compound  system  functional  remark  defect formation energy [eV]
ZnAl<sub>2</sub>O<sub>4</sub> spinel  neutral zinc-on-aluminum antisite defect (ZnAl), 28-atom supercell, elemental reference states  LDA  doubtful: it includes the strain energy of another functional's geometry  6.04